First-principles data

RbGe3As3 (space group Pnma); r2SCAN+rVV10; enthalpy of formation: -0.26 eV atom⁻¹
C15 CaPt2, (331) surface; r2SCAN+rVV10; E_surf: 1.70 J/m2